zinc-blende gallium nitride in F-43m (under biaxial strain of -0.8% in the (001) plane) was studied in PBEsol on HSE06 bands + spin-orbit coupling, where its 300 K electron mobility averaged over x, y and z equals 2078 cm²/Vs, its electron mobility (strain-plane average, 300 K) equals 2078 cm²/Vs, its out-of-plane electron mobility at 300 K under in-plane strain equals 2080 cm²/Vs, its hole mobility μh at 300 K (averaged over directions) equals 118.2 cm²/Vs, its mean in-plane hole mobility at 300 K (plane of strain) equals 125.3 cm²/Vs and its hole mobility μ⊥ at 300 K (perpendicular to the strain plane) equals 104.1 cm²/Vs. When GaN (zincblende, F-43m) is measured, the hole mobility is 350 cm²/(V s) (300 K, p-type, acceptor concentration 1e13 cm-3). When unstrained GaN (β, F-43m) is measured, the electron mobility is 760 cm²/(V s) (300 K, Hall mobility, relatively pure samples).
Within PBEsol on HSE06 bands + spin-orbit coupling, Sc2GaN3 in I4/mmm (under biaxial strain of -1% in the (001) plane) is found to have a 300 K electron mobility averaged over x, y and z of 238.8 cm²/Vs, an electron mobility (strain-plane average, 300 K) of 349.6 cm²/Vs, an out-of-plane electron mobility at 300 K under in-plane strain of 17.40 cm²/Vs, a hole mobility μh at 300 K (averaged over directions) of 169.7 cm²/Vs, a mean in-plane hole mobility at 300 K (plane of strain) of 210.1 cm²/Vs and a hole mobility μ⊥ at 300 K (perpendicular to the strain plane) of 89.01 cm²/Vs.
Within PBEsol on HSE06 bands + spin-orbit coupling, AlBP2 in P-4m2 is found to have a 300 K electron mobility averaged over x, y and z of 279.0 cm²/Vs, a basal-plane electron mobility at 300 K of 243.6 cm²/Vs, a c-axis electron mobility at 300 K of 349.8 cm²/Vs and a μh in the basal plane at 300 K of 473.3 cm²/Vs.
Within PBEsol on HSE06 bands + spin-orbit coupling, ordered Sc0.5Al0.5N in R-3m (under biaxial strain of +3% in the (0001) plane) is found to have a 300 K electron mobility averaged over x, y and z of 301.1 cm²/Vs, an electron mobility (strain-plane average, 300 K) of 327.2 cm²/Vs, an out-of-plane electron mobility at 300 K under in-plane strain of 248.6 cm²/Vs and a mean in-plane hole mobility at 300 K (plane of strain) of 182.7 cm²/Vs.